r²SCAN run on Cs2CuSe2O6 (space group No. 12) finished: hole effective mass along the b axis = 1.3 m_0, hole effective mass along c = 11 m_0
r²SCAN run on Mn6VTi5 (space group No. 71) finished: magnetic moment at the V site = -1.78 μB